Simulation summary

At the r²SCAN shifted to the HSE06 gap level, Nb₃Sb(PO₄)₆ (R3) shows a refractive index at 589 nm (across c) of 1.94 and a refractive index at 589 nm (along c) of 1.92.

At the r²SCAN+U shifted to the HSE06 gap level, CrPaF₆ (I4/mmm) shows a refractive index at 589 nm (across c) of 1.51 and a refractive index at 589 nm (along c) of 1.43.

According to r²SCAN+rVV10 shifted to the HSE06 gap, Ag₂PdBr₄ (Cmce) has a refractive index at 589 nm (along a) of 2.68, a refractive index at 589 nm (along b) of 2.93 and a refractive index at 589 nm (along c) of 3.01.

At the r²SCAN+U shifted to the HSE06 gap level, FrMoF₆ (Immm) shows a refractive index at 589 nm (along a) of 1.41, a refractive index at 589 nm (along b) of 1.41 and a refractive index at 589 nm (along c) of 1.40.

At the r²SCAN+rVV10 shifted to the HSE06 gap level, Rb₂PbHfTe₄ (P2/m) shows a refractive index at 589 nm (nearly perpendicular to the ab plane) of 2.95, a refractive index at 589 nm (along b) of 3.92 and a refractive index at 589 nm (at 3° from a) of 5.58.

According to r²SCAN+U shifted to the HSE06 gap, CuMgMn₃O₈ (C2/m) has a refractive index at 589 nm (nearly perpendicular to the ab plane) of 2.13, a refractive index at 589 nm (at 3° from a) of 2.30 and a refractive index at 589 nm (along b) of 2.34.

At the r²SCAN shifted to the HSE06 gap level, CsBaSiO₃(OH) (P2₁) shows a refractive index at 589 nm (along a) of 1.65, a refractive index at 589 nm (along b) of 1.65 and a refractive index at 589 nm (perpendicular to the ab plane) of 1.67.

At the r²SCAN shifted to the HSE06 gap level, SrGeO₃ (strontium germanate) (P2₁/c) shows a refractive index at 589 nm (along b) of 1.74, a refractive index at 589 nm (at 17° from a) of 1.77 and a refractive index at 589 nm (at 15° from c) of 1.79.

At the r²SCAN shifted to the HSE06 gap level, Na₂Ca₃HfO₆ (C2/m) shows a refractive index at 589 nm (along b) of 1.84, a refractive index at 589 nm (at 7° from a) of 1.85 and a refractive index at 589 nm (nearly perpendicular to the ab plane) of 1.87.

At the r²SCAN+rVV10 shifted to the HSE06 gap level, Ba₃ScBi₃ (P2₁/c) shows a refractive index at 589 nm (along b) of 3.52, a refractive index at 589 nm (at 48° from a) of 3.63 and a refractive index at 589 nm (at 39° from c) of 4.00.

At the r²SCAN+rVV10 shifted to the HSE06 gap level, Cs₂NaAs (P6₃/mmc) shows a refractive index at 589 nm (across c) of 3.39 and a refractive index at 589 nm (along c) of 3.42.

As measured, LaPO4 (monazite, P21/c) has a refractive index of 1.787 (at 589 nm, middle principal value). At the r²SCAN shifted to the HSE06 gap level, LaPO₄ (lanthanum orthophosphate) (Pnma) shows a refractive index at 589 nm (along a) of 1.71, a refractive index at 589 nm (along b) of 1.69 and a refractive index at 589 nm (along c) of 1.70.

According to r²SCAN+rVV10 shifted to the HSE06 gap, Rb₂TiBr₅Cl (I4mm) has a refractive index at 589 nm (across c) of 2.20 and a refractive index at 589 nm (along c) of 2.15.

At the r²SCAN+rVV10 shifted to the HSE06 gap level, PbYCuTe3 (Cmcm) shows a refractive index at 589 nm (along a) of 4.71, a refractive index at 589 nm (along b) of 4.37 and a refractive index at 589 nm (along c) of 4.43.

According to r²SCAN shifted to the HSE06 gap, TlBa2LaO5 (Cmc21) has a refractive index at 589 nm (along a) of 2.22, a refractive index at 589 nm (along b) of 2.23 and a refractive index at 589 nm (along c) of 2.19.

According to r²SCAN+rVV10 shifted to the HSE06 gap, KGdHgTe3 (Cmcm) has a refractive index at 589 nm (along a) of 3.29, a refractive index at 589 nm (along b) of 3.06 and a refractive index at 589 nm (along c) of 3.37.

According to r²SCAN shifted to the HSE06 gap, Fr₂AmO₃ (Cmc2₁) has a refractive index at 589 nm (along a) of 1.92, a refractive index at 589 nm (along b) of 2.06 and a refractive index at 589 nm (along c) of 2.41.

At the r²SCAN+rVV10 shifted to the HSE06 gap level, C₁₂H₁₆O₅ (P-1) shows a refractive index at 589 nm (at 49° from b) of 1.55, a refractive index at 589 nm (at 27° from a) of 1.74 and a refractive index at 589 nm (at 31° from c) of 1.77.

In experiments on NH4Eu(SO4)2 (phase not stated), the refractive index is 1.602 (at 589 nm, least principal value). At the r²SCAN+rVV10 shifted to the HSE06 gap level, NH₄Eu(SO₄)₂ (P2₁/c) shows a refractive index at 589 nm (at 28° from a) of 1.71, a refractive index at 589 nm (along b) of 1.72 and a refractive index at 589 nm (at 30° from c) of 1.88.

At the r²SCAN+rVV10 shifted to the HSE06 gap level, K4CoP2S8 (P-1) shows a refractive index at 589 nm (at 38° from a) of 1.95, a refractive index at 589 nm (at 45° from c) of 1.98 and a refractive index at 589 nm (another way at 45° from c) of 2.14.

At the r²SCAN+U shifted to the HSE06 gap level, KNiAsO₄ (R-3) shows a refractive index at 589 nm (across c) of 1.73 and a refractive index at 589 nm (along c) of 1.71.

According to r²SCAN+U shifted to the HSE06 gap, AcMnTeO6 (Cc) has a refractive index at 589 nm (at 12° from c) of 1.90, a refractive index at 589 nm (along b) of 1.96 and a refractive index at 589 nm (at 13° from a) of 2.01.

According to r²SCAN+rVV10 shifted to the HSE06 gap, KLa₂CuS₄ (Cmcm) has a refractive index at 589 nm (along a) of 2.50, a refractive index at 589 nm (along b) of 2.45 and a refractive index at 589 nm (along c) of 2.61.

At the r²SCAN shifted to the HSE06 gap level, LiHoSe₂ (R-3m) shows a refractive index at 589 nm (across c) of 2.66 and a refractive index at 589 nm (along c) of 2.51.

According to r²SCAN shifted to the HSE06 gap, ErMoO₄Br (P-1) has a refractive index at 589 nm (at 14° from b) of 2.01, a refractive index at 589 nm (at 19° from a) of 2.10 and a refractive index at 589 nm (perpendicular to the ab plane) of 2.14.

According to r²SCAN shifted to the HSE06 gap, Na5CmO4 (Immm) has a refractive index at 589 nm (along a) of 1.86, a refractive index at 589 nm (along b) of 1.79 and a refractive index at 589 nm (along c) of 1.88.

At the r²SCAN shifted to the HSE06 gap level, K₂Po(OH)₆ (R-3) shows a refractive index at 589 nm (across c) of 1.84 and a refractive index at 589 nm (along c) of 1.85.

At the r²SCAN+U shifted to the HSE06 gap level, Cs2CoO3 (Cmce) shows a refractive index at 589 nm (along a) of 2.03, a refractive index at 589 nm (along b) of 2.04 and a refractive index at 589 nm (along c) of 2.05.

According to r²SCAN+U shifted to the HSE06 gap, Li₆FeV(CO₃)₂(PO₄)₂ (Pm) has a refractive index at 589 nm (along b) of 1.60, a refractive index at 589 nm (at 32° from a) of 1.66 and a refractive index at 589 nm (at 25° from c) of 1.69.

At the r²SCAN+U shifted to the HSE06 gap level, alpha-iron(II) sulfate (Cmcm) shows a refractive index at 589 nm (along a) of 1.72, a refractive index at 589 nm (along b) of 1.74 and a refractive index at 589 nm (along c) of 1.74.

At the r²SCAN shifted to the HSE06 gap level, HfTi₂O₆ (C2/m) shows a refractive index at 589 nm (along c) of 2.19, a refractive index at 589 nm (perpendicular to the bc plane) of 2.28 and a refractive index at 589 nm (along b) of 2.29.

According to r²SCAN shifted to the HSE06 gap, RhPuF6 (R-3) has a refractive index at 589 nm (across c) of 1.93 and a refractive index at 589 nm (along c) of 2.04.